Simulation summary

RPBE ΔSCF on r2SCAN+rVV10 geometries run on clean TiN(100), surface Ti atom (bonded to 5 N, and to C of the adsorbate; level with the adsorbate-free surface's top heavy atom) beside reacted hexafluorobutadiene (split into C4F5 (on Ti) and F (on Ti)), surface coverage 0.86 nm⁻² (remark: its lab check passed, but had no case like this; other products may be lower) finished: Ti 2p3/2 binding energy shift relative to the substrate peak = 0.15 eV